First-principles data

isolated Cr adatom on Al(100) by r2SCAN+rVV10 -> energy change on exchange with a surface atom -0.386 eV